First-principles data

Crystal & Space group & System & Method & Result \\
\hline
Al12 Na10 Ni7 O36 & C2 & - & r²SCAN & density 3.83 g cm⁻³; crystal binding energy relative to isolated atoms 5.17 eV atom⁻¹ \\
Ga1 Sb1 Se5 Zr1 & C2/m & nonmagnetic calculation & r²SCAN+rVV10 & density 5.40 g cm⁻³; crystal binding energy relative to isolated atoms 3.94 eV atom⁻¹ \\
Ru1 Sb1 Tc5 & P4/mmm & - & r²SCAN & density 10.34 g cm⁻³; energy relative to competing phases 313 meV/atom; crystal binding energy relative to isolated atoms 5.50 eV atom⁻¹; Fermi-level density of states 0.96 per eV per atom \\
Hg2 Se1 & P-3m1 & - & r²SCAN+rVV10 & density 11.09 g cm⁻³; energy relative to competing phases 77 meV/atom; crystal binding energy relative to isolated atoms 1.47 eV atom⁻¹; Fermi-level density of states 0.30 per eV per atom \\
Os1 Rh1 S5 Y1 & C2/m & - & r²SCAN+rVV10 & density 6.35 g cm⁻³; energy relative to competing phases 179 meV/atom; crystal binding energy relative to isolated atoms 5.25 eV atom⁻¹; Fermi-level density of states 0.35 per eV per atom \\
Ge1 Mn1 Mo1 & Pnma & - & r²SCAN & density 8.49 g cm⁻³; energy relative to competing phases 45 meV/atom; crystal binding energy relative to isolated atoms 4.38 eV atom⁻¹; Fermi-level density of states 0.40 per eV per atom \\
ZnB4Sb3 & P2 & - & r²SCAN+rVV10 & density 5.65 g cm⁻³; energy relative to competing phases 39 meV/atom; crystal binding energy relative to isolated atoms 4.39 eV atom⁻¹; Fermi-level density of states 0.10 per eV per atom \\
Po1 Se1 Te1 & P2$_1$3 & - & rev-vdW-DF2 & density 7.03 g cm⁻³; energy relative to competing phases 188 meV/atom; Fermi-level density of states 0.37 per eV per atom \\
Ni1 Pt5 Sr3 & Imma & nonmagnetic calculation & r²SCAN & density 10.42 g cm⁻³; crystal binding energy relative to isolated atoms 5.00 eV atom⁻¹; Fermi-level density of states 0.307 per eV per atom \\
Ag2ZnRuO4 & C2/c & - & r²SCAN & density 7.28 g cm⁻³; energy relative to competing phases 9 meV/atom; crystal binding energy relative to isolated atoms 4.02 eV atom⁻¹ \\
Ba1 Sc2 Sn3 & I4/mmm & - & r²SCAN & density 5.29 g cm⁻³; energy relative to competing phases 232 meV/atom; crystal binding energy relative to isolated atoms 3.83 eV atom⁻¹; Fermi-level density of states 0.64 per eV per atom \\
Ba2ThZr4N8 & R-3m & - & r²SCAN & density 7.19 g cm⁻³; energy relative to competing phases 232 meV/atom; crystal binding energy relative to isolated atoms 6.23 eV atom⁻¹ \\
La4 N7 Ni1 Zr2 & Immm & - & r²SCAN & density 6.39 g cm⁻³; energy relative to competing phases 66 meV/atom; crystal binding energy relative to isolated atoms 6.11 eV atom⁻¹; Fermi-level density of states 0.06 per eV per atom \\
Ba2Ag(PO4)2 & C2/m & - & r²SCAN & density 4.38 g cm⁻³; energy relative to competing phases -6 meV/atom; crystal binding energy relative to isolated atoms 5.39 eV atom⁻¹ \\
Au1 La1 O4 Ru1 & Pmc2$_1$ & - & r²SCAN & density 8.50 g cm⁻³; energy relative to competing phases 45 meV/atom; crystal binding energy relative to isolated atoms 5.48 eV atom⁻¹; Fermi-level density of states 0.05 per eV per atom \\
Gd2 H1 I4 Li1 & Pmma & - & r²SCAN & density 6.03 g cm⁻³; energy relative to competing phases 100 meV/atom; crystal binding energy relative to isolated atoms 3.38 eV atom⁻¹ \\